First-principles data

1. rhombohedral LaYAl$_2$O$_6$ (space group #155), -1.5% biaxial strain in the (0001) plane: DFT (PBE) cell volume per atom 10.5 Å³/atom
2. trigonal ordered Si$_{0.5}$Ge$_{0.5}$ (space group #156), +1.2% uniaxial strain along [11-20]: Tersoff (force field) cell volume per atom 21.4 Å³/atom
3. orthorhombic CuCoNi$_2$Al$_4$ (space group #47), +1% uniaxial strain along [010]: DFT (PBEsol) calculated electronic band gap 0.00 eV
4. HfNbV2S8 (space group P2/m): DFT-LDA (remark: doubtful: the average over energy may be far from the value at the Fermi level itself, and can even change the other way) density of states N(E) averaged over approximately E$_F$ ± 0.4 eV 0.617 states/eV per atom
5. orthorhombic ordered Sn$_{0.5}$Si$_{0.5}$O$_2$ (space group #65): DFT (PBE) (remark: without LO-TO splitting) highest optical phonon frequency at Γ 789 cm^-1
6. cubic Ta$_3$TiC$_4$ (space group #221): DFT (PBEsol) calculated electronic band gap 0.00 eV
7. Nb$_2$CAs MAX phase: MACE-MPA-0 (machine-learned potential) cell volume per atom 14.6 Å³/atom
8. Ba3ZrTi2O9 (space group P4/mmm): r2SCAN+rVV10 calculated E$_g$ (direct) 2.361 eV
9. cubic Ge (space group #206): DFT (PBE) ρ 5.477 g/cm³, ⟨d$_{NN}$⟩ 2.481 Å, cell parameter a 7.063 Å, shortest Ge nearest-neighbor distance 2.481 Å; vs observed: density = 5846 kg/m³ (δ, cubic, metastable, decompressed from high pressure), a = 6.932 Å (BC8, 298 K, metastable, recovered from high pressure, powder X-ray diffraction)
10. ordered GeS$_{0.5}$Se$_{0.5}$, sheet, +1% biaxial strain in its plane: WC CBM depth below vacuum 3.49 eV
11. tetragonal SnF$_2$ (space group #92), +2% biaxial strain in the (110) plane, other dimensions held: DFT (PBE) (remark: without LO-TO splitting) highest optical phonon frequency at Γ 420 cm^-1
12. TiVO4 (space group I-4m2), +2.4% biaxial strain in the (001) plane: PET-OMat-S (machine-learned potential) strain energy E$_s$ 10.01 meV per atom, half-trace of the in-plane stress tensor (compression negative) 5.363 GPa